## α-Fe (100)
DFT-r2SCAN results
surface energy: 2.35 J/m²
experimental value: Fe (Im-3m): mean surface energy 2 J/m²

## SrZrO3 [Pnma], (100) surface
r²SCAN+rVV10 results
surface energy: 1.53 J/m²

## SrLaGaO4 (010) [Cmcm, No. 63]
DFT-r2SCAN results
surface energy: 0.95 J/m²

## Lu2NS [P63/mmc], (10-10) surface
DFT-r2SCAN results
surface energy: 1.30 J/m²

## CaZn2Te3 (22-1) [Cc, No. 9]
r²SCAN+rVV10 results
surface energy: 0.43 J/m²

## MgAgAs-type ScAuSn (111)
DFT-r2SCAN results
remark: may be polar
surface energy: 1.35 J/m²

## Ba2Mn2Bi2O (10-14) [P63/mmc, No. 194]
DFT-r2SCAN results
surface energy: 0.86 J/m²

## LiSrIn4 (013) [Immm, No. 71]
DFT-r2SCAN results
surface energy: 0.66 J/m²

## LiSr2Fe2N3 (111) [C2/c, No. 15]
DFT-r2SCAN results
remark: may be polar
surface energy: 0.78 J/m²

## FeSi4P4 (1-10) [P1, No. 1], spin-paired calculation
DFT-r2SCAN results
remark: may be polar
surface energy: 1.35 J/m²

## La2Ni2Cd3 [Cmmm], (061) surface, no spin
DFT-r2SCAN results
surface energy: 0.78 J/m²

## La2UTc2 [C2/c], (20-1) surface
r²SCAN+rVV10 results
surface energy: 1.26 J/m²

## InSnS3 (2-1-16) [R-3, No. 148]
r²SCAN+rVV10 results
remark: perhaps lowered by a distortion
surface energy: 0.33 J/m²

## Cs2HgSbBr6 (111) [Fm-3m, No. 225]
r²SCAN+rVV10 results
surface energy: 0.07 J/m²

## Ga3AsTeSe2 (201) [Cm, No. 8]
r²SCAN+rVV10 results
surface energy: 0.61 J/m²

## Ti4Ni2O [Fd-3m], (110) surface
DFT-r2SCAN results
surface energy: 2.45 J/m²